Calculated properties

We ran r2SCAN+rVV10 on trigonal ZnAlPSe [P3m1, #156] and found that its magnetization M is 0.00 μB per atom.

When cubic AlBH4 [F-43m, #216] is calculated with r2SCAN+rVV10, the magnetization M is 0.00 μB per atom.

We ran r2SCAN+rVV10 on monoclinic ordered GeSe1.5S0.5 [C2, #5] and found that its magnetization M is 0.00 μB per atom.

We ran r2SCANh on CuTiRuO6 [Cmmm] (remark: the magnetic order is undecided) and found that its magnetization M is 0.00 μB per atom.

We ran r²SCAN on monoclinic lithium manganese niobium oxide (LiMn3Nb8O16) [P2, #3] (remark: the magnetic order is undecided) and found that its magnetization M is 0.52 μB per atom.

We ran r²SCAN on tetragonal SiO2 (silica) [I4/m, #87] and found that its magnetization M is 0.00 μB per atom.

We ran HSE on monoclinic magnesium nickel gallium oxide (Mg9Ni6Ga4O21) [Cm, #8] and found that its magnetization M is 0.00 μB per atom.

When tetragonal Ti-V-Ru compound TiV2Ru2 [I4/mmm, #139] is calculated with r²SCAN, the magnetization M is 0.00 μB per atom.

We ran r²SCAN on monoclinic KSrSiTe3 [C2/m, #12] and found that its magnetization M is 0.00 μB per atom.

We ran r²SCAN on orthorhombic CuSbTe [Pnma, #62] and found that its magnetization M is 0.00 μB per atom.

When monoclinic GeAs2O5 [P21, #4] is calculated with r²SCAN, the magnetization M is 0.00 μB per atom.

When rhombohedral Sc5Hf3O9N3 [R-3, #148] is calculated with HSE, the magnetization M is 0.00 μB per atom.